Calculated properties

We ran RPBE//r2SCAN+rVV10 on the reaction HF(g) → F(surface) + 1/2 H2(g) on F adsorbed on clean Ge(100)-p(2×2) with tilted dimers, 7.8 atoms/nm² (1.28 nm² surface cell) (remark: r2SCAN+rVV10 missed its lab check on metals; a rebuilt layer, which a real surface needn't reach) and found that its cumulative average reaction energy up to this coverage, starting from zero is -0.50 eV.
We ran rev-vdW-DF2//r2SCAN+rVV10 on the reaction O(surface) + Cl2(g) → 2 Cl(surface) + 1/2 O2(g) on anatase TiO$_{2}$(101) following replacement of oxygen by chlorine on the bare surface, 0.9 O/nm² removed and 2 Cl added per O (1.16 nm² surface cell) (remark: not checked against measurements) and found that its cumulative average reaction energy up to this coverage, starting from zero is -0.15 eV.
When the reaction O(surface) + 2 HF(g) → 2 F(surface) + H2O(g) on ($\bar{1}$11) surface of monoclinic HfO$_{2}$, bare at first, after ligand exchange of 3.1 O per nm² at a ratio of 2 F per O (1.31 nm² surface cell) is calculated with RPBE//r2SCAN+rVV10 (remark: not checked against measurements), the cumulative average reaction energy up to this coverage, starting from zero is -1.68 eV and the mean reaction energy between 1.5 nm⁻² and this coverage is -1.50 eV.
We ran r2SCAN+rVV10 on the reaction O(surface) + F2(g) → 2 F(surface) + 1/2 O2(g) on reconstructed fluorinated monoclinic ZrO$_{2}$($\bar{1}$11) surface bearing F, after replacement of 4.5 O atoms per nm² with 2 F each (1.33 nm² surface cell) (remark: not checked against measurements; a rebuilt layer, which a real surface needn't reach) and found that its cumulative average reaction energy up to this coverage, starting from zero is -4.47 eV.